First-principles data

compound	space group	case	method	remark	result	experimental value
free pair of neutral vanadium and copper atoms	-	lowest-lying state found, measured from the free-atom dissociation limit	scalar-relativistic LDA	not checked against measurements	E_int at R = 1.1 Å 41.90 eV; E_int at R = 1.2 Å 24.73 eV; E_int at R = 1.3 Å 14.32 eV; E_int at R = 1.4 Å 8.006 eV; E_int at R = 1.5 Å 4.114 eV; E_int at R = 1.6 Å 1.668 eV	-
gas-phase dissociative electron attachment e⁻ + HfPh(OMe)3 → Hf(OMe)3 + Ph⁻	-	-	r²SCAN-D4//ωB97X-D3(BJ)	not checked against measurements	thermochemical threshold Eth(0 K) 2.71 eV	-
c-Si	-	substitutional platinum impurity, lowest-energy structure taken separately for each charge	DD-r²SCAN	the spin is unsure	(0/+1) level relative to the valence band maximum 0.37 eV; pressure coefficient of the (+1/0) transition level relative to the valence band maximum -4 meV/GPa; rate of change with pressure of EC − ET for the (+1/0) level -13 meV/GPa	Si (Fd-3m): defect level above the valence band 0.32 eV (for Pt, donor)
(Ca, Ti) co-doped layered hexagonal AlN with 12.5% Ca and 12.5% Ti on the cation sites, layers held flat	-	unstressed, disorder represented by a single Al₃₆Ca₆Ti₆N₄₈ quasirandom cell	r2SCAN meta-GGA	not checked against measurements	cell length a 3.399 angstrom; cell length c 4.283 angstrom	-
dissociation of adsorbed CH₃C(CH₂)N into adsorbed CH₃C(CH)N and H on Mo(111)	-	-	RPBE//rev-vdW-DF2	-	ETS − EIS, with the adsorbed reactant as initial state 0.31 eV	-
ZnSe	F-43m	slip by 1/6[11-2] on (111), in the glide set, with 2×10²⁰ free holes per cm³	PBEsol on r²SCAN geometries	not checked against measurements	unstable stacking fault energy γ_usf with relaxation only normal to the slip plane 712 mJ/m²; generalized stacking fault energy (GSFE) at the end of the slip path, relaxed only normal to the fault plane 19.3 mJ/m²	-
clean RuAl(110)	-	surface Ru atom (bonded to 6 Al and 4 Ru, and to O of the adsorbate; 0.1 Å above the adsorbate-free surface's top heavy atom; one of 2 alike) beside reacted N2O (split into N2 (on Ru) and O (on Al and Ru)), surface concentration Γ = 1.00 nm⁻²	r²SCAN ΔSCF on r²SCAN+rVV10 geometries	its lab check passed, but had no case like this; other products may be lower	Ru 3d5/2 binding energy shift relative to the substrate peak 0.40 eV; Ru 3d5/2 CLS in the initial-state approximation, relative to the substrate peak 0.55 eV; relaxation contribution to the Ru 3d5/2 chemical shift with respect to the substrate peak -0.15 eV	-
gaseous Mo(CO)2(PMe3)	-	name: dicarbonyl(trimethylphosphine)molybdenum	ωB97X-D3(BJ)	-	charge on the Mo atom from Hirshfeld population analysis (HPA) 0.35 e; Hirshfeld charge per carbonyl ligand -0.26 e; Hirshfeld charge on the trimethylphosphine ligand 0.17 e	-
Si substituting for one Ni atom at a depth of 0.5 Å in Ni/Si-terminated NiSi(111)	-	cell edges b₀ < a₀ < c₀	rev-vdW-DF2	a host atom moved far off its site	Si height above the topmost atoms of the clean surface -0.53 angstrom; Si displacement from the ideal lattice site 0.14 angstrom; Si–Ni NN distance 2.40 angstrom; nearest Si–Si distance for the Si atom 2.46 angstrom; q_Bader(Si) 0.12 e; largest shift in a host atom's position 1.28 angstrom	-
bare Co(0001) surface	-	C atom (in C10H9Ru; bonded to H, 2 C and Ru; one of 9 alike) of reacted RuCp2 (split into C10H9Ru (on Co) and H (on Co)), surface concentration Γ = 1.19 nm⁻²	r²SCAN on r²SCAN+rVV10 geometries	other products may be lower	initial-state Bader charge of C (no core hole) -0.10 e; range (max − min) of C 1s shifts over like atoms in the initial-state approximation 0.24 eV	-
the reaction CH2C(O)CHCHCHCH* + O* → CH2C(O)CHCCHCH* + OH* on Rh(111)	-	-	rev-vdW-DF2	-	carbon-hydrogen distance in the activated complex (bond being broken) 1.50 angstrom; H-O bond length in the transition state (forming bond) 1.25 angstrom; magnitude of the imaginary frequency at the transition state in the rigid-slab approximation 1708 cm-1; Bader charge on the adsorbate in the transition state (net) -1.33 e; zero-point energy correction to the forward activation energy -0.19 eV	-
perovskite SrTiO3 with 1 Ti for Sr and 1 Sr vacancy in 8 formula units	-	lowest arrangement found, stress-free, space group P1, pseudocubic axes a ≤ b ≤ c	r²SCAN+rVV10	not checked against measurements; functionals give different space groups	a-axis length 3.845 angstrom; lattice parameter b 3.848 angstrom; unit-cell dimension c 3.988 angstrom; V/Z 58.99 Å3; avg. ∠M–X–M (X = anion linking MX₆ octahedra) 162.0 °; largest cell-angle deviation Δθ_max from 90° 1.2 °	-
baddeleyite-type HfO₂	-	bromine on the oxygen site, oxygen site having 3 hafnium neighbours, mean distance 2.08 Å, excess of spin-up over spin-down worth 0 μB at charge +5 and 1 μB at charge +4	r2SCAN meta-GGA	it has rearranged away from the named sites; one charge is never the lowest (negative U); an unsure charge correction; one charge would lose its carrier to a band; from an extrapolated curve; such barriers missed their lab check, and real ones can be far lower	Marcus activation energy for electron capture by the defect in charge state +5 1.75 eV	-
I_ad on W(110)	-	-	detailed balance with unit sticking on optB88-vdW//rev-vdW-DF2	the same calculation in rev-vdW-DF2 missed its lab check on binding energies	log10 k_des(200 °C) in s⁻¹ -23.3; log10 k_des(300 °C) in s⁻¹ -16.8; log10 k_des(400 °C) in s⁻¹ -12.2	-
one Re atom on free-standing pristine hexagonal bilayer SiO2	-	-	rev-vdW-DF2 on r²SCAN+rVV10 geometries	not checked against measurements	penetration barrier through the sheet from the landing site 1.46 eV	-
H-passivated 4H-SiC(0001̄)	-	reaction NH3(g) + H* → NH2* + H2(g) (exchange with a surface group; the two bonds swap partners) at a surface C atom, cell cross-section 0.98 nm² parallel to the surface	transition-state theory on RPBE//r²SCAN+rVV10	not checked against measurements	log₁₀ of the rate of crossing the barrier from the gas, per free site, in s⁻¹, at p = 1 Torr and T = 1100 °C -8.9; log₁₀ of the rate of crossing the barrier from the gas, per free site, in s⁻¹, at p = 1 Torr and T = 1350 °C -6.2; log₁₀ of the rate of crossing the barrier from the gas, per free site, in s⁻¹, at p = 1 Torr and T = 1600 °C -4.3	-